Computed values

LiMgIr (#194) was studied in PBEsol, where its net moment equals 0.00 μB per atom.